DFT results

1. KInSnCl₄ (I4mm): r2SCAN + SOC valence-band spin splitting Δv 0.00 meV, conduction-electron spin splitting 16 meV, linear spin-splitting coefficient of the conduction band 0.47 eV Å
2. NbPd₄Cu₅ (P1̄): r2SCAN atomic volume 13.5 Å³ per atom